Computed values

With r2SCAN, we obtain for Pd₅Sb [No. 12] a volume of 15.9 Å³/atom. Calculations on CsCu₆O₈ [No. 83] with r2SCAN yield a formation energy of -0.78 eV/atom. Calculations on Cr₃Ru₂InGe [No. 129] with r2SCAN yield a density of 8.66 g/cm³, an energy above competing phases of 190 meV/atom, a cohesive energy of 4.19 eV/atom and a states at Fermi level of 0.73 per eV per atom. Calculations on the (20-3) surface of SnTa₂O₆ [No. 5] with r2SCAN yield a surface energy of 0.35 J/m2. Calculations on FrLiAl₄Sb₂Te₄ [No. 1] with r2SCAN+D4 yield a density of 4.72 g/cm³ and an energy above competing phases of 31 meV/atom. With r2SCAN, we obtain for Ta2Nb4AuBi [Cmcm] a density of 11.76 g/cm³, an energy above competing phases of 75 meV/atom, a cohesive energy of 5.94 eV/atom and a states at Fermi level of 0.75 per eV per atom. Experimentally, BiCuOSe (P4/nmm) has a density of 8.9 g/cm³ (ZrCuSiAs type, 298 K, theoretical density from lattice parameters). With r2SCAN, we obtain for BiCuOSe (bismuth copper oxyselenide) [No. 129] a density of 8.80 g/cm³, an energy above competing phases of -9 meV/atom and a cohesive energy of 3.60 eV/atom. Calculations on Li₂Mg₂HfO₅ [No. 12] with HSE06 yield a calculated band gap of 6.35 eV. With r2SCAN, we obtain for the (10-11) surface of NaTiO(OH)₃ [No. 148] a surface energy of 0.32 J/m2. Calculations on Mn₈CoNiPt₆ [No. 40] with a learned potential, harmonic, on a structure that the potential relaxed and DFT didn't yield a lowest optical phonon at Γ (negative if imaginary) by a learned potential of 55 cm⁻¹, a highest phonon at Γ without the LO shift by a learned potential of 278 cm⁻¹, a lowest phonon among the waves that double the cell (negative if imaginary) by a learned potential of 36 cm⁻¹, a most imaginary phonon (negative, or 0 if there is none) by a learned potential of 0 cm⁻¹, a top of the phonon spectrum by a learned potential of 278 cm⁻¹ and a mean phonon frequency by a learned potential of 166 cm⁻¹. With r2SCAN, we obtain for PtCu₈ [No. 139] a formation energy of -0.07 eV/atom. With r2SCAN, we obtain for Y3NbO7 [Imma] a density of 5.31 g/cm³, an energy above competing phases of 61 meV/atom and a cohesive energy of 7.11 eV/atom. Calculations on CuScTi11O24 [P-1] with r2SCAN+U yield an energy above competing phases of 33 meV/atom. With r2SCAN+rVV10, we obtain for Sr₂BeAs₂ [No. 59] a magnetic moment of 0.00 μB/atom. With r2SCAN, we obtain for double perovskite Ba2NiMoO6 [Fm-3m] a magnetic moment of 0.00 μB/atom. Calculations on Sr₇MgBi₄I₄ [No. 7] with r2SCAN+rVV10 yield a shear modulus of 15 GPa and a Young's modulus of 38 GPa.